Q: What does RPBE on r2SCAN geometries give for one impact of a neutral 25 eV F atom on Br-passivated 2×1 Si(100) surface with each dimer atom capped by a single Br (incident along the surface normal, on a trajectory passing 0.93 Å from the Br atom 2.1 Å above the top and 0.70 Å from the Si atom at the top, substrate at 0 K) (remark: not checked against measurements; a longer run might end differently; one trajectory, not a mean)?
A: The ΔE_lasting = E(relaxed slab with F) + E(whatever left it, at rest) − E(untouched slab) − E(free F) is -2.64 eV.